## a-InGaZnO4 model prepared by cooling at 3 K/ps, H atom (of a hydroxyl; nearest O at 0.975 and 2.13 Å; its O has Zn at 2.07 Å (which has 4 O), In at 2.22 Å (6 O), In at 2.29 Å (6 O)) at interstitial H (charge -1; as a hydroxyl; nearest metals Zn at 2.3 Å, Zn at 2.5 Å, In at 2.6 Å, In at 2.6 Å and Ga at 3.0 Å)
r2SCAN meta-GGA results
remark: such values missed their lab check, which had only other elements; a learned potential made the glass; it may ionize in a larger cell; metals trap two of the electrons, and in HSE06 such forms are almost never as stable as charge +1
²H quadrupolar coupling constant (C_Q): 0.273 MHz
η (EFG): 0.01